First-principles data

formula  space group  case  method  remark  result
InScSr(100)  P4/nmm  film 4.9 angstroms in thickness  DFT (LDA)  doubtful: it includes the strain energy of another functional's geometry  surface energy per unit area 0.97 J m⁻²
AgCaCu4  F-43m  neutral Cu_{Ag}, 24-atom supercell, referenced to the pure elements  DFT-r2SCAN  -  defect formation enthalpy ΔHf 0.50 eV
Ti3NbMo2Al4  P1  -  PET-OMAD-S (machine-learned potential)  -  heat of formation -0.26 eV atom⁻¹
CaGeZn  P63/mmc  Al_{Zn}, 1-in-8 replacement  DFT-PBEsol  -  substitution energy E_sub 0.36 eV
φ-AgIn2  I4/mcm  W_{In}, 1-in-16 replacement  DFT-HSE06  -  density of states within about 0.4 eV of the Fermi energy 0.401 states/eV per atom
Li2NaSb(110)  Fm-3m  film 7.2 angstroms in thickness  DFT-HSE06  -  surface energy per unit area 0.57 J m⁻²
Y2MnS4  Cmc21  N substituting for S (site 4 of 4), 1 in 16  DFT-HSE06  not the ground state  substitution energy E_sub 3.06 eV
F6Mn2Sr  P-31m  neutral V_{F}, 27-atom supercell  DFT-PBEsol  -  net μ_spin per cell 29 μB; maximum local spin moment 4.352 μB
PtS6SnZr  Cm  nanosheet, layer count 1  DFT-HSE06  -  CBM effective mass 0.84 m₀
TaMo6  I4/mmm  (100) surface, 4.7 Å film  DFT-HSE06  -  WF 3.68 eV
Cd3Hg2S2Se3  R3m  -  r²SCAN+SOC  doubtful: it includes the strain energy of another functional's geometry  heat of formation -0.57 eV atom⁻¹
MoSe2Te2W  P-3m1  As_{Te} (site 2 of 2), 1-in-16 replacement  r²SCAN+D3(BJ)  -  substitution energy E_sub 0.66 eV